First-principles data

[DFT-HSE06] SnGe4Se2Te3 (R3m): cell volume per atom = 26.7 Å^3/atom
[HSE12s] YZrGe (I4/mmm), (100) surface, 8.2 Å film: work function = 3.33 eV
[DFT-HSE06] Ir2S3 (Pbcn), (010) surface, 12.0 Å film: calculated band gap Eg = 0.72 eV
[rev-vdW-DF2] ScSCl (Pmmn) (remark: doubtful): reciprocal of the direction-averaged inverse hole effective mass = 0.617 m_0